DFT results

a shorted capacitor of polar (Pca21) HfO2 (001) between Mo(110) electrodes, 8 cation planes thick, bcc Mo strained to fit the film, abrupt single-domain model, polarization counted from cubic fluorite, with 1/2 O added for each outermost cation at its top interface, polarized away from the top interface
functional: r2SCAN+rVV10
remark: not checked against measurements; includes any change in the interface's reconstruction
uncorrected ΔE<sub>ox</sub> (stoichiometric → oxidised interface, vs. O<sub>2</sub> at 0 K): -4.36 eV per O added

a shorted capacitor of polar (Pca21) HfO2 (001) between W(110) electrodes, 8 cation planes thick, bcc W strained to fit the film, abrupt single-domain model, polarization counted from cubic fluorite, with 1/2 O added for each outermost cation at its top interface, polarized away from the top interface
functional: PBEsol on r2SCAN+rVV10 geometries
remark: not checked against measurements; includes any change in the interface's reconstruction
uncorrected ΔE<sub>ox</sub> (stoichiometric → oxidised interface, vs. O<sub>2</sub> at 0 K): -3.92 eV per O added